First-principles data

Compound; Symmetry; System; Method; Result
FeSi-type RuSi; -; Fe on the Ru site, on 1 of 32 sublattice sites; GGA-PBE; "length of lattice vector a 4.728 Å; average of the 13 shortest interatomic distances from the doping site 2.668 Å; relative change in volume per atom -0.492 %"
trigonal Cu2Co(0001) slab; P-3m1, no. 164; 6.3 Å slab; revPBE; work function φ 4.72 eV